PBEsol predicts that Ba4As2Se (space group Fd-3m) (remark: doubtful) has a hole mass (harmonic mean over directions) of 1.456 m_e.
OFR2 gives substitutional Br on the P site (BrP) (4-fold site) in molybdenum phosphide MoP$_{2}$ (space group Cmc2$_{1}$) (1 in 24) (remark: doubtful: it includes the strain energy of another functional's geometry) a substitution energy of 2.10 eV.
SCAN+rVV10 predicts that substitutional Pt on the Pd site (Pt$_\text{Pd}$) (15-fold site) in intermetallic V$_{3}$Pd$_{4}$ (space group Cmmm) (1 in 16) has a density of states within about 0.4 eV of the Fermi level of 0.836 states/eV per atom.
LDA predicts that YGa2Sb (space group P4/mmm) has a density of states within about 0.4 eV of the Fermi level of 0.375 states/eV per atom.
HSE06+D3 gives a sheet of SSe$_{3}$SnZr (space group Pm) (1 layer) (remark: doubtful: differences from other cells or methods may come from unequal k-meshes, smearings or other settings) a cleavage energy of 0.21 J/m².
r2SCAN gives the cobalt aluminum silicide Co$_{2}$AlSi$_{2}$ (space group P-3m1) a lattice constant a of 3.893 Å and a lattice constant c of 4.583 Å.
r2SCAN gives GeSi$_{4}$Sn$_{5}$ (space group Cm) a lattice constant a of 7.393 Å, a lattice constant b of 21.24 Å and a lattice constant c of 4.280 Å.
r2SCAN gives the (11-20) facet of calcium zinc germanide CaZnGe (space group P6$_{3}$/mmc) (8.5 Å film) a surface energy of 1.12 J/m².
MACE-MPA-0 (machine-learned potential) gives a neutral Ti-on-Ag antisite (site 1 of 2) in TiAu12Ag3 (space group P4/mmm) (32-atom cell, from the pure elements) a defect formation energy of -0.68 eV.
r²SCAN+SOC gives the (100) facet of SbTeTi (space group Immm) (11.1 Å film) (remark: doubtful: it includes the strain energy of another functional's geometry) a surface energy of 0.99 J/m².
SevenNet-0 (machine-learned potential) gives SrCaPt6Ga4 (space group P6/mmm) an elastic constant C44 of 34.40 GPa, a highest zone-centre vibration of the computed cell of 239.9 cm⁻¹, an energy of mixing from SrPt3Ga2 and CaPt3Ga2 in the P6/mmm structure of 0.300 meV/atom, a Poisson's ratio (Hill average) of 0.388, a longitudinal speed of sound in a polycrystal of 3.962 km/s and a transverse speed of sound in a polycrystal of 1.694 km/s.
PBEsol+DMFT gives a (110) film of intermetallic MnAl$_{4}$ (about 9 Å thick ({210} on the underlying cubic axes), with Tl for the outermost Al) a largest lasting moment of a d shell in the paramagnet of 1.845 μB and a largest instantaneous moment of a d shell of 2.538 μB.
SevenNet-0 (machine-learned potential) predicts that intermetallic Ag$_{2}$GaAl$_{4}$ (space group R-3m) has a shear modulus (Hill average) of 15.82 GPa, a Young's modulus (Hill average) of 44.40 GPa, an elastic constant C11 of 89.44 GPa, an elastic constant C12 of 61.92 GPa, an elastic constant C13 of 71.62 GPa and an elastic constant C33 of 115.2 GPa.
PBEsol gives the (010) surface of KTlCu2Cl4 (space group I222) (7.4 Å film) (remark: doubtful: the cells may differ in a second way, such as a distortion that only some of them made, so their differences needn't come from the stated change) a calculated smallest direct gap of 2.755 eV.
HSE06 gives a neutral Mn vacancy in TiV2Mn (space group Immm) (36-atom cell, from the pure elements) (remark: doubtful: it includes the strain energy of another functional's geometry) a defect formation energy of 1.14 eV.
EV93 gives As substituting for Al in TiCu2Al (space group Fm-3m) (1 in 8) a density of states within about 0.4 eV of the Fermi level of 0.507 states/eV per atom.
PBEsol predicts that intermetallic SrNi$_{2}$In$_{2}$ (space group C2/m) has an elastic Debye temperature of 246.2 K.
HSE06 predicts that Ga substituting for Si in ZrCo3Si2 (space group P6/mmm) (1 in 12) has a density of states within about 0.4 eV of the Fermi level of 0.320 states/eV per atom.
r²SCAN+rVV10 gives the (10-10) facet of nickel niobium phosphide NiNbP$_{2}$ (space group P6$_{3}$/mmc) (11.6 Å film) a density of states within about 0.2 eV of the Fermi level of 0.511 states/eV per atom.
LDA predicts that the (110) facet of intermetallic Ca$_{2}$NiCuSn$_{4}$ (space group Amm2) (7.8 Å film) (remark: doubtful: it includes the strain energy of another functional's geometry) has a surface energy of 0.92 J/m².
EAM (force field) gives Co2PdNi (space group P-6m2) a lowest optical phonon at the zone centre (negative if imaginary) of 42.07 cm⁻¹.
PBEsol gives a neutral Sr monovacancy (VSr) in GeSe$_{3}$Sr (space group C2/m) (30-atom cell, from the pure elements) a defect formation energy of 5.40 eV.
BEEF-vdW gives substitutional Pt on the Cu site (PtCu) in intermetallic Sc$_{4}$AgCu$_{2}$Zn (space group R-3m) (1 in 8) (remark: doubtful: it includes the strain energy of another functional's geometry) a substitution energy of -2.09 eV.
PBEsol predicts that substitutional C on the N site (CN) in magnesium yttrium aluminum nitride MgY$_{2}$AlN (space group P4/mmm) (1 in 8) has a substitution energy of 2.82 eV.